Simulation summary

Fe3Co2Ni (space group P2/m, monoclinic) was studied in PBE, where its energy of formation equals -0.02 eV/atom.
La2Al2I (space group P63/mmc) was studied in PBE, where its energy of formation equals -0.85 eV/atom.
Within PET-MAD-S 1.6 (machine-learned potential), Hf3Ta2NbC6 (space group C2/m) is found to have an energy of formation of -0.95 eV/atom.
Within r²SCAN, InGa2AlSb4 (space group Pmm2, orthorhombic) (remark: doubtful: it includes the strain energy of another functional's geometry) is found to have an energy of formation of -0.23 eV/atom.
Within rSCAN, gallium tantalate (space group P3121, trigonal) (remark: doubtful: it includes the strain energy of another functional's geometry) is found to have an energy of formation of -2.47 eV/atom.
Within WC, TiMo2NbO8 (space group Cmm2, orthorhombic) (remark: doubtful: it includes the strain energy of another functional's geometry) is found to have an energy of formation of -2.38 eV/atom.
Li4CaCdSi2 (space group R-3m, rhombohedral) was studied in r2SCAN+rVV10 (remark: doubtful: it includes the strain energy of another functional's geometry), where its energy of formation equals -0.22 eV/atom.
Within LDA, Ge3C (space group Cm, monoclinic) (remark: doubtful: it includes the strain energy of another functional's geometry) is found to have an energy of formation of 0.54 eV/atom.
A freestanding sheet of La2C2IBr was studied in PBE, where its energy of formation equals -1.12 eV/atom.
Within SCAN, alpha-diantimony tetroxide (remark: doubtful: it includes the strain energy of another functional's geometry) is found to have an energy of formation of -1.54 eV/atom. Experiment gives it a formation enthalpy of -907.5 kJ/mol for Sb2O4 (cervantite, 298.15 K).
Within LDA, GaAl5N6 (space group P3m1, trigonal) (remark: doubtful: it includes the strain energy of another functional's geometry) is found to have an energy of formation of -1.54 eV/atom.
ordered Sn1.5Ge0.5C (space group P3m1, trigonal) was studied in MACE-MPA-0 (machine-learned potential), where its energy of formation equals 0.65 eV/atom.
ordered InP0.75As0.25 (space group Cm, monoclinic) was studied in PBEsol, where its energy of formation equals -0.20 eV/atom.
VGa2 (space group P6222, hexagonal) was studied in MACE-MPA-0 (machine-learned potential), where its energy of formation equals -0.13 eV/atom.
SrHg2As2 (space group P-3m1, trigonal) was studied in SCAN (remark: doubtful: it includes the strain energy of another functional's geometry), where its energy of formation equals -0.51 eV/atom.
vanadium mononitride (space group P63/mmc, hexagonal) was studied in PBE, where its energy of formation equals -1.08 eV/atom. Experiment gives VN (Fm-3m) a formation enthalpy of -217 kJ/mol (298 K).
Within WC, a freestanding sheet of InSbSeTe2 (remark: doubtful: it includes the strain energy of another functional's geometry) is found to have an energy of formation of -0.20 eV/atom.
Ba3Zr2Te7 (space group I4/mmm) was studied in PBEsol, where its energy of formation equals -1.22 eV/atom.
Within r²SCAN, delta-dinickel silicide (remark: doubtful: it includes the strain energy of another functional's geometry) is found to have an energy of formation of -0.53 eV/atom. In the lab, it shows a formation enthalpy of -132 kJ/mol (anti-PbCl2 type, low-temperature form, 298 K).
WMoSiN (space group Pmm2, orthorhombic) was studied in SevenNet-0 (machine-learned potential), where its energy of formation equals -0.28 eV/atom.
GeSb2S4 (space group I-4m2) was studied in LDA, where its energy of formation equals -0.23 eV/atom.
Al5BN6 (space group P3m1, trigonal) was studied in PBEsol, where its energy of formation equals -1.30 eV/atom.
Within LDA, AuInSSe (space group Pmm2) (remark: doubtful: it includes the strain energy of another functional's geometry) is found to have an energy of formation of -0.13 eV/atom.
Within PBE, anti-NiAs-type niobium mononitride is found to have an energy of formation of -1.11 eV/atom. Experimentally, NbN (phase not stated) has a formation enthalpy of -236.4 kJ/mol, or -1.225 eV/atom (298.15 K).